DFT results

Q: What does PET-OMAD-S (machine-learned potential) give for tetragonal CaAu₄Hg₂ (space group I4/mmm, #139)?
A: The incompressibility is 96 GPa.

Task: estimate the r2SCAN+D3(BJ) result for orthorhombic AuI (space group Cmcm, #63).
Answer: calculated minimum vertical band gap 2.660 eV